Within PBE, scandium gallium aluminum oxide (ScGa2AlO6) in No. 146 is found to have a hole mass (harmonic mean over directions) of 2.203 m_e.

Within mBJ, GeSc2Se2Te2 in I-4m2 (+2% biaxial strain in the (001) plane, other dimensions held) is found to have a hole mass (harmonic mean over directions) of 0.279 m_e.

lead tin titanium oxide (Pb2SnTiO6) in No. 38 was studied in PBEsol (remark: doubtful), where its hole mass (harmonic mean over directions) equals 0.615 m_e.

Within PBE, SnGeO4 in No. 14 (+1% equibiaxial strain in (001)) is found to have a hole mass (harmonic mean over directions) of 1.563 m_e, an energy relative to the unstrained cell of 1.747 meV/atom and a mean in-plane stress, positive in tension of 2.783 GPa.

magnesium orthosilicate (Mg2SiO4) in No. 227 (-2.4% uniaxial deformation along [110]) was studied in PBEsol (remark: doubtful), where its hole mass (harmonic mean over directions) equals 1.922 m_e.

Within PBE, LiPSe2 in Cm (remark: doubtful) is found to have a hole mass (harmonic mean over directions) of 0.064 m_e.

ZrSi5N8 in No. 82 was studied in LDA (remark: doubtful), where its hole mass (harmonic mean over directions) equals 1.570 m_e.

PbZnSe2 in P3m1 was studied in LDA, where its hole mass (harmonic mean over directions) equals 0.371 m_e, its elastic constant C11 equals 70.44 GPa, its elastic constant C12 equals 31.18 GPa, its elastic constant C13 equals 23.72 GPa and its elastic constant C33 equals 58.53 GPa.

lead aluminum niobium oxide (Pb2AlNbO6) in No. 25 (+1.5% equibiaxial strain in (001), other strain components zero) was studied in LDA, where its hole mass (harmonic mean over directions) equals 0.467 m_e and its mean in-plane stress, positive in tension equals 6.153 GPa.

cadmium manganese telluride (CdMnTe2) in No. 115 was studied in PBE (remark: doubtful), where its hole mass (harmonic mean over directions) equals 0.895 m_e.

HfSi3O8 in No. 3 (-1.5% equibiaxial strain in (001)) was studied in PBE (remark: doubtful), where its hole mass (harmonic mean over directions) equals 1.814 m_e and its energy relative to the unstrained cell equals 6.904 meV/atom.

Within r2SCAN+D3(BJ), In2TeSe in No. 186 is found to have a hole mass (harmonic mean over directions) of 0.184 m_e, a shear modulus (Hill average) of 13.37 GPa, a Young's modulus (Hill average) of 33.80 GPa, an elastic constant C11 of 60.50 GPa and an elastic constant C12 of 18.90 GPa.